When a neutral Ti vacancy (site 1 of 2) in HfTi2VO8 (space group Pm) (24-atom cell) is calculated with r2SCAN (remark: doubtful), the largest atomic spin magnetic moment is 0.644 μ_B.
When Rb2NaFeF6 (space group Fm-3m) is calculated with PBE+U, the largest atomic spin magnetic moment is 4.262 μ_B.